First-principles data

We ran TASK on an O vacancy near the interface of amorphous Al2O3 on amorphous SiO2 (0.5 Å into the amorphous SiO2 from interface 1) (remark: one site in one model; shallow levels aren't counted; a lower state of another sort isn't counted) and found that its q(EF = E_VBM), a-Al₂O₃ is 2 e and its q at EF = E_CBM of amorphous Al₂O₃ is 0.00 e.